HSE06 predicts that AlB2-type yttrium diboride has a near-Fermi-level density of states (DOS, window half-width ≈ 0.4 eV) of 0.245 states/eV per atom. rVV10 gives Se-site Br (site 2 of 5) in Hf5S3Se5Te2 (P3m1) (1 out of 15) a near-Fermi-level density of states (DOS, window half-width ≈ 0.4 eV) of 0.257 states/eV per atom.